Calculated properties

formula; space group; functional; remark; heat of formation [eV per atom]
MnPtCu; P3m1; DFT (PBEsol); not the ground state; 0.03
SrYNi₂O₅; No. 123; PBE+U; -; -2.33
WCrO₆; No. 65; DFT (PBEsol); -; -1.74
W₂ReO₉; No. 65; DFT (PBE); -; -1.94